Simulation summary

| formula | space group | case | measured | functional | remark | result |
|---|---|---|---|---|---|---|
| IrHfCaSrO6 | I-4 | - | - | MACE-MPA-0 (machine-learned potential) | - | lowest optical-branch frequency at the BZ center (negative for an imaginary mode) -93.62 1/cm |
| Al2CuB6 | C2/m | - | - | MACE-MPA-0 (machine-learned potential) | - | lowest optical-branch frequency at the BZ center (negative for an imaginary mode) -35.56 1/cm |
| HfSSe | C2/m | P = 3 GPa | - | PBE+D3(BJ) | - | lowest optical-branch frequency at the BZ center (negative for an imaginary mode) 58.81 1/cm |
| AgK2I3 | P-3m1 | - | - | PET-MAD-S 1.6 (machine-learned potential) | - | lowest optical-branch frequency at the BZ center (negative for an imaginary mode) 28.26 1/cm |
| VWC | Pna21 | - | - | PET-OMat-S (machine-learned potential) | - | lowest optical-branch frequency at the BZ center (negative for an imaginary mode) 113.5 1/cm |
| Ca3SiSe | Imma | -3% biaxial strain parallel to (001), zero out-of-plane strain | - | MACE-MPA-0+D3(BJ) (machine-learned potential) | - | lowest optical-branch frequency at the BZ center (negative for an imaginary mode) -58.24 1/cm |
| Ruddlesden-Popper TiSr2O4 | - | biaxially strained by +1.5% in the (100) plane | - | rigid-ion Morse (force field) | - | lowest optical-branch frequency at the BZ center (negative for an imaginary mode) 105.4 1/cm |
| Sn2ZrNbO6 | R3m | - | - | DFT (PBEsol) | - | lowest optical-branch frequency at the BZ center (negative for an imaginary mode) 50.71 1/cm |
| Al2YLaO6 | Imm2 | - | - | DFT (PBE) | - | lowest optical-branch frequency at the BZ center (negative for an imaginary mode) 18.38 1/cm; mean high-frequency relative permittivity 4.443; static refractive index n(0) averaged over directions 2.108 |
| wurtzite InP | P63mc | uniaxial [1-100] strain of -1.6% | - | DFT (PBE) | - | lowest optical-branch frequency at the BZ center (negative for an imaginary mode) 46.73 1/cm |
| trigonal Te | P3121 | biaxially strained by -1% in the (0001) plane | - | PBEsol+D3(BJ) | - | lowest optical-branch frequency at the BZ center (negative for an imaginary mode) 75.36 1/cm |
| HfMoN2F2 | P-4m2 | - | - | DFT (PBEsol) | - | lowest optical-branch frequency at the BZ center (negative for an imaginary mode) 115.9 1/cm |
| wurtzite SiGe | P63mc | -1.5% uniaxial strain along [1-100] | - | GFN1-xTB (tight binding) | - | lowest optical-branch frequency at the BZ center (negative for an imaginary mode) 61.82 1/cm |
| ilmenite-type LiNbO3 | R-3 | - | - | DFT (PBEsol) | - | lowest optical-branch frequency at the BZ center (negative for an imaginary mode) 168.4 1/cm |
| WP | P-6m2 | - | - | DFT (PBE) | - | lowest optical-branch frequency at the BZ center (negative for an imaginary mode) 390.3 1/cm |
| cuprite Cu2O | - | biaxially strained by +1.2% in the (111) plane | - | optB88-vdW | - | lowest optical-branch frequency at the BZ center (negative for an imaginary mode) 52.06 1/cm |
| 1T-HfS2 | P-3m1 | +2% uniaxial strain along [1-100] | unstrained HfS2 (CdI2 type, P-3m1): electronic permittivity 5.3 (in the basal plane, 298 K, infrared reflectance); unstrained HfS2 (P-3m1): refractive index 2.49 | r²SCAN+D3(BJ)-ATM | - | lowest optical-branch frequency at the BZ center (negative for an imaginary mode) 150.1 1/cm; mean high-frequency relative permittivity 7.273; static refractive index n(0) averaged over directions 2.697 |
| Co2Fe2Mn | Fmmm | - | - | MEAM (force field) | doubtful: it relaxed to a cell whose proportions differ from the given one's by over 8% | lowest optical-branch frequency at the BZ center (negative for an imaginary mode) 64.07 1/cm |
| CaPd5Se | P4/mmm | - | - | DFT (PBEsol) | - | lowest optical-branch frequency at the BZ center (negative for an imaginary mode) 87.70 1/cm |
| 4H-SiC | - | P = 5 GPa | SiC (4H, P63mc) at ambient pressure: electronic permittivity 6.78 (along c) | DFT (PBE) | - | lowest optical-branch frequency at the BZ center (negative for an imaginary mode) 190.9 1/cm; mean high-frequency relative permittivity 7.068 |
| 1T-SnSe2 | P-3m1 | - | - | DFT-LDA | - | lowest optical-branch frequency at the BZ center (negative for an imaginary mode) 135.1 1/cm |
| anatase TiO2 | - | biaxially strained by -2% in the (001) plane | unstrained TiO2 (anatase, I41/amd): electronic permittivity 6.25 (at 600 nm), refractive index 2.55 (in air), size of the birefringence 0.0732 (at 589 nm, 298 K) | r²SCAN+D3(BJ) | - | lowest optical-branch frequency at the BZ center (negative for an imaginary mode) 157.2 1/cm; mean high-frequency relative permittivity 5.937; static refractive index n(0) averaged over directions 2.437; birefringence (ne − no) -0.114 |
| ZnCd7Se8 | P3m1 | - | - | DFT (PBEsol) | - | lowest optical-branch frequency at the BZ center (negative for an imaginary mode) 14.38 1/cm |
| PdSe2 | Pa-3 | - | - | DFT (PBE) | - | lowest optical-branch frequency at the BZ center (negative for an imaginary mode) 68.25 1/cm |
| In2BP2As | P3m1 | - | - | MACE-MPA-0 (machine-learned potential) | - | lowest optical-branch frequency at the BZ center (negative for an imaginary mode) 40.29 1/cm |
| orthorhombic tridymite (SiO2) | C2221 | - | - | DFT (PBE) | - | lowest optical-branch frequency at the BZ center (negative for an imaginary mode) 35.41 1/cm |
| hcp Ir | P63/mmc | - | - | DFT (PBE) | - | lowest optical-branch frequency at the BZ center (negative for an imaginary mode) 123.6 1/cm |
| Sn3HfO8 | P-4m2 | - | - | DFT (PBEsol) | - | lowest optical-branch frequency at the BZ center (negative for an imaginary mode) -51.25 1/cm; mean high-frequency relative permittivity 5.354 |
| GePb2 | P-3m1 | - | - | PET-OMat-S (machine-learned potential) | - | lowest optical-branch frequency at the BZ center (negative for an imaginary mode) 19.00 1/cm |
| beta-AlPt | - | biaxially strained by -1.5% in the (001) plane | - | DFT (PBE) | - | lowest optical-branch frequency at the BZ center (negative for an imaginary mode) 206.6 1/cm |
| Ni2LuSi2 | I4/mmm | biaxially strained by -3% in the (001) plane | - | DFT (PBEsol) | - | lowest optical-branch frequency at the BZ center (negative for an imaginary mode) 147.1 1/cm |
| ZnHg3Te4 | P-4m2 | biaxially strained by +1.2% in the (001) plane | - | DFT-LDA | - | lowest optical-branch frequency at the BZ center (negative for an imaginary mode) 20.99 1/cm |